r2SCAN gives Hf4Zr2CN5 in Cm, No. 8 an average DOS within approximately ±0.4 eV of the Fermi level of 0.266 states/eV per atom.
vdW-DF-C09 predicts that TaWMo2N4 in P3m1 has an average DOS within approximately ±0.4 eV of the Fermi level of 0.408 states/eV per atom.